Computed values

| Crystal | System | Theory | Remark | Result |
|---|---|---|---|---|
| lanthanum-doped HfO2 in the polar Pca2_1 phase, La on 6.25% of cation sites with compensating V_O on 1.56% of O sites | Hf30La2O63 SQS supercell, one configuration, matched to the polar phase's (001) plane at -1% biaxial strain, own lowest-energy orientation | PBEsol | not checked against measurements | energy relative to the polar Pca21 film 0.0 meV per formula unit |
| Ta(CH3O)5(NH) adsorbed on the N-terminated (10-11) surface of ε-TaN | - | RPBE//rev-vdW-DF2 | the same calculation in rev-vdW-DF2 missed its lab check | formation energy (against Ta(s), CH4(g), H2O(g), NH3(g) and H2(g)) 1.12 eV |
| Ru(0001), with a quarter layer of O in hcp hollows (2×2) | band of the skeletal bend at N bonded to two C and two Ru (mixed with the symmetric Ru-N stretch of N bonded to two C and two Ru; the higher in wavenumber of 2 such; one mode per cell) at the reacting site after the step Hf(NMe2)4 → Hf(NMe2)3* + NMe2*, cell area 1.0 nm² | rev-vdW-DF2 | such values missed their lab check in r2SCAN+rVV10; the product may have lower forms | harmonic wavenumber 542 cm-1 |
| HI on CH2CHCH2-precovered Mo(110) (2.7 CH2CHCH2/nm²) | surface cell area 1.12 nm² | rev-vdW-DF2 | this method missed its lab check on clean surfaces | adsorption energy (negative if bound) -0.81 eV |